Computed values

crystal	symmetry	functional	theoretical energy gap [eV]
Li2SeBr6	P-31m	HSE06	2.98
Tl3CrSb2Se6	C2/m	r²SCAN+rVV10	0.18
ordered Rb0.75Li0.25Pb	Cmcm	HSE06	0.55
CeBr4 (cerium(IV) bromide)	P2/c	HSE06	2.18